| compound | symmetry | theory | result |
|---|---|---|---|
| (1 1 -3)-oriented HfTi<sub>4</sub>N surface | C2/c, monoclinic | r2SCAN meta-GGA | work function φ 3.44 eV |
| Zn2Mo3O8 | P63mc | r2SCAN meta-GGA | bulk modulus 192 GPa |